DFT results

rhombohedral MgGa$_2$HfO$_6$ in R3; HSE06+BSE; refractive index at 589 nm with excitons 2.063